Computed values

crystal	symmetry	system	functional	remark	E<sub>surf</sub> [J/m^2]
W<sub>3</sub>Ge<sub>2</sub>Si<sub>4</sub>	Fmm2	(010) surface, 6.9 Å thick film	rev-vdW-DF2	doubtful: it includes the strain energy of another functional's geometry	2.13
MoP	P63/mmc	(10-10) surface, 11.1 Å film	GGA-PBE	doubtful: it includes the strain energy of another functional's geometry	1.40
ε-CoSi	-	(001) surface, 8.8 Å thick film	GGA-PBE	doubtful: it includes the strain energy of another functional's geometry	1.89
FeCoNi	I4mm	(100) surface, 4.9 Å thick film	MEAM (force field)	-	2.12
RuNiAl6	P-6m2	(11-20) surface, 4.2 Å film	r²SCAN	doubtful: it includes the strain energy of another functional's geometry	1.44
PdNiGe<sub>2</sub>	Pmc2<sub>1</sub>	(010) surface, 18.0 Å thick film	BLYP	doubtful: it includes the strain energy of another functional's geometry	0.82
Cu2GeSe3	Cc	(010) surface, 11.9 Å film	GGA-PBE	-	0.33
In<sub>2</sub>GaAlAs<sub>4</sub>	Cm	(010) surface, 8.3 Å thick film	GGA-PBE	doubtful: it includes the strain energy of another functional's geometry	0.53